| formula | symmetry | system | functional | result |
|---|---|---|---|---|
| Ni3Au2AgSn2 | #38 | - | r2SCAN | formation energy 0.1 eV per atom |
| Ga2Al6N6AsP | #8 | +2% uniaxial strain along [100] | MACE-MPA-0 (machine-learned potential) | cell volume per atom 13 Å^3/atom |